RPBE//rev-vdW-DF2 gives the surface step CoCl2* + Si* ⟶ CoCl* + SiCl* on CoSi2(111) terminated by Si (remark: this method puts whole depositions too far uphill) a reaction energy with each species adsorbed separately of -0.54 eV.
PBEsol gives perovskite-phase SrTiO3 with 1 zinc and 2 niobium co-substituted for titanium in every 8 formula units (zero-stress geometry in P1, lowest-energy atomic arrangement found, axes chosen so that a_pc ≤ b_pc ≤ c_pc) (remark: not checked against measurements; functionals give different space groups; the cell is polar, so this may be a frozen ferroelectric's response; omits the quantum motion that keeps real SrTiO3 non-polar; includes local shifts around the defects) an ionic polarisation using formal charges of 8.4 μC cm⁻².
r2SCAN+rVV10 gives epitaxial Ti strained to the in-plane lattice of Ag(110) (remark: this method missed its lab check on wetting) an energy cost per film atom of growing monolayer 1 from strain-free bulk metal (negative when wetting is favoured) of 0.94 eV, a ΔE per atom for adding monolayer 2 from unstrained bulk metal of 0.14 eV, a ΔE per atom for adding monolayer 3 from unstrained bulk metal of -0.26 eV, a formation energy of the first monolayer per unit area, from the bulk metal and the bare substrate of 1.28 J/m2, a per-atom atomization energy of the first adsorbed monolayer, to free atoms and the bare substrate of 3.93 eV and an E_buried − E_overlayer per film atom, for the first monolayer under the top substrate layer of -0.43 eV.
HSE06 ΔSCF on r2SCAN+rVV10 geometries gives a surface N atom (bonded to 2 H and Si, and to In of the adsorbate; donating an H bond to N; level with the adsorbate-free surface's top heavy atom) beside intact adsorbed InMe3 on NH2- and NH-covered beta-phase Si3N4(0001) (6.0 and 6.0 per nm², respectively) (coverage 0.67 × 10¹⁴ cm⁻²) (remark: its lab check passed, but had no case like this) a N 1s core-level binding energy (CLBE, from the surface's pre-adsorption vacuum level, aligned to one measured peak) of 402.42 eV and a ΔBE(N 1s) vs. the substrate peak of 1.98 eV.